HfTiGa4 (I-4m2), (116) surface by r²SCAN (remark: on (116), next to Ga, Hf and Ti) => N<sub>2</sub> dissociation barrier starting from the gas-phase molecule at the r2SCAN level 0.09 eV, E<sub>a</sub>(N<sub>2</sub>* dissociation, r2SCAN) 0.99 eV, DFT-r2SCAN transition-state energy for bond cleavage in N<sub>2</sub> 0.06 eV, r2SCAN dissociative adsorption energy of N<sub>2</sub> (adjacent fragments) -2.65 eV
ScRu3Al2 (Cmmm), (311) surface by r²SCAN (remark: on (311), with the saddle 0.05 eV below the gas) => N<sub>2</sub> dissociation barrier starting from the gas-phase molecule at the r2SCAN level 0.00 eV
monoclinic ScTiCo<sub>2</sub>Si<sub>2</sub> (scandium titanium cobalt silicide) (P2<sub>1</sub>/m), (001) face by r²SCAN (remark: on (001)) => N<sub>2</sub> dissociation barrier starting from the gas-phase molecule at the r2SCAN level 0.00 eV
hexagonal V-Al compound VAl<sub>12</sub> (P6<sub>3</sub>/m), (0001) face by r²SCAN (remark: on (0001), next to Al and V) => N<sub>2</sub> dissociation barrier starting from the gas-phase molecule at the r2SCAN level 0.38 eV, E<sub>a</sub>(N<sub>2</sub>* dissociation, r2SCAN) 1.02 eV, DFT-r2SCAN transition-state energy for bond cleavage in N<sub>2</sub> 0.38 eV, r2SCAN dissociative adsorption energy of N<sub>2</sub> (adjacent fragments) -2.48 eV
orthorhombic TiCoP (titanium cobalt phosphide) (Pnma), (210) face by r²SCAN (remark: on (210), next to Co and Ti) => N<sub>2</sub> dissociation barrier starting from the gas-phase molecule at the r2SCAN level 1.21 eV, E<sub>a</sub>(N<sub>2</sub>* dissociation, r2SCAN) 2.02 eV, DFT-r2SCAN transition-state energy for bond cleavage in N<sub>2</sub> 1.210 eV, r2SCAN dissociative adsorption energy of N<sub>2</sub> (adjacent fragments) 1.03 eV
hexagonal Pa<sub>2</sub>ZrN<sub>3</sub> (protactinium zirconium nitride) (P6<sub>3</sub>/mmc), (10-10) face by r²SCAN (remark: on (10−10), with the saddle 3.22 eV below the gas) => N<sub>2</sub> dissociation barrier starting from the gas-phase molecule at the r2SCAN level 0.00 eV
monoclinic V<sub>3</sub>S<sub>4</sub> (vanadium sulfide) (C2/m), (101) face by r²SCAN (remark: on (101), next to S and V) => N<sub>2</sub> dissociation barrier starting from the gas-phase molecule at the r2SCAN level 4.16 eV, E<sub>a</sub>(N<sub>2</sub>* dissociation, r2SCAN) 4.54 eV, DFT-r2SCAN transition-state energy for bond cleavage in N<sub>2</sub> 4.160 eV, r2SCAN dissociative adsorption energy of N<sub>2</sub> (adjacent fragments) 3.31 eV
orthorhombic Mn<sub>5</sub>Ga<sub>2</sub>B<sub>2</sub> (manganese gallium boride) (Cmce), (100) face by r²SCAN (remark: on (100), next to Ga and Mn) => N<sub>2</sub> dissociation barrier starting from the gas-phase molecule at the r2SCAN level 1.16 eV, r2SCAN dissociative adsorption energy of N<sub>2</sub> (adjacent fragments) -1.07 eV, DFT-r2SCAN transition-state energy for bond cleavage in N<sub>2</sub> 1.160 eV